Calculated properties

compound & system & method & remark & result \\
\hline
O vacancy close to the GaN(0001)/HfO$_2$ interface & 0.8 Å into amorphous HfO$_2$ from interface 1 (Ga face, (0001), of GaN), site bonded to 1 Ga + 2 Hf & HSE06 & one site in one model & total spin magnetic moment (q = +2) 0.00 Bohr magnetons; shortest Ga-Hf internuclear distance across the vacancy with the defect in charge state +2 4.11 Å \\
the reaction Al(CH3CH(CH2)CH3)3* → Al(CH3CH(CH2)CH3)2* + CH3CH(CH2)CH3* on Al/Ni-terminated NiAl(110) precovered with 1.2 iPr-dad per nm² & 1.64 nm² cell, iPr-dad: 1,4-diisopropyl-1,4-diazabutadiene & harmonic transition-state theory on rev-vdW-DF2 & this method missed its lab check on clean surfaces' barriers; may be too fast, as any rise to the separated fragments isn't counted & log10 of the forward rate constant in s⁻¹ at 200 °C 7.9; log10 of the forward rate constant in s⁻¹ at 300 °C 8.4; log10 of the forward rate constant in s⁻¹ at 400 °C 8.7 \\